RPBE on r2SCAN geometries predicts that a Mo-for-Ir substitution (Mo_Ir) in IrAl [Pm-3m, cubic] (remark: not checked against measurements; may not be converged with the cell's size) has a solution energy (against bulk Mo and bulk Ir) of 1.09 eV.
r2SCAN+rVV10 on rescaled r2SCAN geometries predicts that Ar trapped at a vacancy of Al in AuAl2 [Fm-3m] (Ar next to 4 Au and 6 Al, including the vacancy's formation, Ar taken from Ar gas, removed Al referred to the pure element) (remark: not checked against measurements) has a solution energy (without zero-point energy) of 5.42 eV and a solution energy (with zero-point energy from r2SCAN) of 5.44 eV.